C20Cl14N4 in P-1, at 3 GPa by r²SCAN+D3(BJ)-ATM → hole mass (harmonic mean over directions) 3.403 m_e
trigonal Ca3Sc3Si2TaO14 in P321 by HSE06 → calculated smallest direct gap 6.309 eV
hexagonal CoPtNi6 in P-6m2 by HSE06 (remark: doubtful: the cell isn't fully relaxed) → volume 12 Å³/atom
monoclinic Ca2ZnSn2 in C2/m by vdW-DF-C09 → density of states within about 0.2 eV of the Fermi level 0.291 states/eV per atom
rhombohedral Sc3Ti5N8 in R-3m by MACE-MPA-0 (machine-learned potential) (remark: without LO-TO splitting) → top optical phonon 592 cm-1
tetragonal BaMn2As2O in P4/mmm, spin-parallel state by PBEsol → volume 18 Å³/atom
rhombohedral RbIrF6 in R-3m by LDA → net moment 0.2 μB/atom
tetragonal Fe2WCSn in P4/mmm, -1% biaxial strain parallel to (001) by HSE06 → density of states within about 0.2 eV of the Fermi level 0.319 states/eV per atom, spin polarisation near the Fermi level -76.97 %, largest spin moment on one atom 2.392 μB